Q: What does r²SCAN on r²SCAN+rVV10 geometries give for a polar o-phase (Pca21) ZrO2 (101) film with 8 layers of metal ions and vacuum on both sides (polar axis c, with 1 × (NH2⁻ added on the positive face and H⁺ added on the negative face) per 37 Å² cell) (remark: not checked against measurements; the bare film is only metastable)?
A: The formation energy per pair of surface charges from the clean film and NH3 (negative when energetically favoured) is -2.503 eV.

Q: What does r²SCAN+rVV10 give for a polar o-phase (Pca21) HfO2 (101) film with 8 layers of metal ions and vacuum on both sides (polar axis c, with 3 NH3 taken up on each face per 36 Å² cell) (remark: not checked against measurements; includes the effect of the field from its faces' net charge; the bare film is only metastable; it may have no barrier to the lower form; only metastable)?
A: The adsorption energy per NH3 relative to the bare film (negative if favorable) is -1.217 eV.